DFT results

compound & symmetry & functional & result \\
\hline
Cs$_{3}$Tl$_{2}$InCl$_{6}$ & C2/m & r²SCAN+rVV10 & calculated least direct gap with spin-orbit coupling 2.97 eV \\
V$_{2}$RhIr$_{3}$ & Cmmm & r2SCAN meta-GGA & states at Fermi level with spin-orbit coupling 0.66 per eV per atom; cohesive energy with spin-orbit coupling 6.13 eV/atom \\
CaNi$_{4}$P$_{2}$ & P4$_{2}$/mnm & r2SCAN meta-GGA & absorption of a small sphere in water (400 to 700 nm) 23 μm²/μm³; absorption of a small sphere in water (700 to 1350 nm) 5.9 μm²/μm³ \\
BaNi2P4 & Fddd & r2SCAN meta-GGA & electrons per atom (filled shells, Ba 5p) 6.0; band centre from the Fermi level (filled shells, Ba 5p) -13.09 eV; electrons per atom (filled shells, Ni 3d) 8.9; band centre from the Fermi level (filled shells, Ni 3d) -2.31 eV; electrons per atom (filled shells, P 3p) 3.7; band centre from the Fermi level (filled shells, P 3p) -4.43 eV \\